{"formula": "rhombohedral intermetallic Fe4CoAl2", "sg": "No. 166", "xc": "r2SCAN", "magnetisation [T]": 1.50, "spin polarisation at Fermi level [%]": -32}
{"formula": "Ni2CuB", "sg": "C2/m", "xc": "r2SCAN", "width of hyperbolic range [eV]": 0.00, "mean interband ε2 from 800 to 2500 nm": 38}
{"formula": "TaRu6Ga5", "sg": "Cmmm", "xc": "r2SCAN", "unscreened plasma energy of free electrons [eV]": 4.51, "least unscreened plasma energy over polarisations [eV]": 4.06, "lowest plasmon [eV]": 21.26, "sunlight absorbed by an opaque piece [%]": 48, "daylight through a 10 nm film [%]": 29, "width of hyperbolic range [eV]": 0.00}
{"formula": "MgTiCu2", "sg": "Fm-3m", "xc": "r2SCAN", "electrons per atom (filled shells, Ti 3d)": 3.2, "band centre from the Fermi level (filled shells, Ti 3d) [eV]": -1.62, "electrons per atom (filled shells, Cu 3d)": 9.7, "band centre from the Fermi level (filled shells, Cu 3d) [eV]": -3.34}
{"formula": "monoclinic intermetallic Pd3Au2Sn2", "sg": "No. 12", "xc": "r2SCAN", "permittivity at 633 nm (ε1)": -7.1, "permittivity at 633 nm (ε2)": 15}
{"formula": "tetragonal intermetallic Sr2AuIn7", "sg": "No. 115", "xc": "r2SCAN", "unscreened plasma energy of free electrons [eV]": 4.43, "least unscreened plasma energy over polarisations [eV]": 2.31, "lowest plasmon [eV]": 10.97, "plasmonic quality −ε1/ε2 at 633 nm": 0.18, "sunlight absorbed by an opaque piece [%]": 37, "daylight through a 10 nm film [%]": 19}
{"formula": "monoclinic TaSbO5", "sg": "No. 15", "xc": "r²SCAN+SOC", "valence spin splitting [meV]": 0.00, "valence spin splitting coefficient α [eV Å]": 0.00, "conduction spin splitting [meV]": 0.00, "conduction spin splitting coefficient α [eV Å]": 0.00}
{"formula": "trigonal rubidium sodium cobalt bromide (Rb3NaCo2Br8)", "sg": "No. 164", "xc": "r²SCAN+U+rVV10", "electron density of states mass [m_e]": 8.5, "effective density of conduction states at 300 K [per cm³]": 6.3e+20, "distance to the next conduction band of its spin [eV]": 0.05, "hole mass [m_e]": 13, "hole density of states mass [m_e]": 10, "effective density of valence states at 300 K [per cm³]": 8.3e+20}
{"formula": "Zr2NbRu5Si2", "sg": "P4/mbm", "xc": "r2SCAN", "elastic constant (C11) [GPa]": 352, "elastic constant (C12) [GPa]": 148, "elastic constant (C13) [GPa]": 196, "elastic constant (C33) [GPa]": 288, "elastic constant (C44) [GPa]": 119, "elastic constant (C66) [GPa]": 137}
{"formula": "monoclinic niobium vanadium iron antimonide (NbVFe2Sb2)", "sg": "No. 6", "xc": "r2SCAN", "mean Bader basin volume (Nb) [Å³]": 15.0, "mean Bader basin volume (V) [Å³]": 11.8, "mean Bader basin volume (Fe) [Å³]": 14.2, "mean Bader basin volume (Sb) [Å³]": 22.9}
{"formula": "monoclinic zirconium selenide (Zr2Se3)", "sg": "No. 9", "xc": "r2SCAN", "remark": "metallic, and in good metals electrons carry most of the heat", "bulk over shear modulus": 1.59, "longitudinal sound speed [km/s]": 4.62, "transverse sound speed [km/s]": 2.70, "mean sound speed [km/s]": 2.99, "Debye temperature [K]": 312, "minimum lattice thermal conductivity [W/(m K)]": 0.68}
{"formula": "La2H2ICl3", "sg": "P3m1", "xc": "r²SCAN+rVV10", "mean electron effective mass [electron masses]": 4.80}
{"formula": "hexagonal intermetallic YSc6Mg", "sg": "No. 187", "xc": "r2SCAN", "field gradient Vzz (Y) [×10²¹ V/m²]": 1.32, "field gradient's asymmetry (Y)": 0.00, "field gradient Vzz (Mg) [×10²¹ V/m²]": 0.04, "field gradient's asymmetry (Mg)": 0.00, "quadrupole coupling size (Mg) [MHz]": 0.201, "highest NQR line (Mg) [MHz]": 0.060}
{"formula": "MgAgAl4", "sg": "C2/m", "xc": "r2SCAN", "resistivity times mean free path along worst axis [×10⁻¹⁶ Ω m²]": 9.77}
{"formula": "monoclinic lithium holmium tungsten oxide (LiHoW2O8)", "sg": "No. 13", "xc": "HSE06", "remark": "4f levels left out", "computed band gap [eV]": 5.1}
{"formula": "Ca3Au2Zn", "sg": "P4/mmm", "xc": "r2SCAN", "volume [Å³ per atom]": 24}
{"formula": "alpha-potassium tetrabromozincate", "xc": "r²SCAN+rVV10", "electron mass (at 9° from c) [m_e]": 0.37, "electron mass (along b) [m_e]": 0.39, "electron mass (at 9° from the normal to the bc plane) [m_e]": 0.44}
{"formula": "tetragonal intermetallic HfIn", "sg": "No. 123", "xc": "r2SCAN", "mean Bader basin volume (Hf) [Å³]": 18.5, "mean Bader basin volume (In) [Å³]": 24.2}
{"formula": "tetragonal intermetallic Sr2Au7Bi", "sg": "No. 115", "xc": "r2SCAN", "absorption of a small sphere in water (400 to 700 nm) [μm²/μm³]": 27, "absorption of a small sphere in water (700 to 1350 nm) [μm²/μm³]": 5.2}
{"formula": "Ba3Pd2Pt7", "sg": "R-3m", "xc": "r2SCAN", "elastic constant (C11) [GPa]": 196, "elastic constant (C12) [GPa]": 100, "elastic constant (C13) [GPa]": 90.8, "elastic constant (C33) [GPa]": 200, "elastic constant (C44) [GPa]": 49.2, "elastic constant (C14) [GPa]": 7.4}
{"formula": "orthorhombic sodium orthostannate", "sg": "No. 63", "xc": "HSE06", "computed least direct gap [eV]": 3.76, "computed band gap with spin-orbit coupling [eV]": 3.76, "computed least direct gap with spin-orbit coupling [eV]": 3.76}
{"formula": "cubic intermetallic Ta2VIr", "sg": "No. 225", "xc": "r2SCAN", "states at Fermi level with spin-orbit coupling [per eV per atom]": 0.17, "cohesive energy with spin-orbit coupling [eV/atom]": 6.97}
{"formula": "triclinic C24H16N8O12", "sg": "No. 2", "xc": "r²SCAN+rVV10", "electron density of states mass [m_e]": 6.7, "effective density of conduction states at 300 K [per cm³]": 4.3e+20, "distance to the next conduction band [eV]": 0.03, "hole density of states mass [m_e]": 18, "effective density of valence states at 300 K [per cm³]": 1.9e+21, "distance to the next valence band [eV]": 0.63}
{"formula": "rhombohedral lithium strontium rhodium oxide (LiSr3RhO6)", "sg": "No. 167", "xc": "r2SCAN", "volume [Å³ per atom]": 13}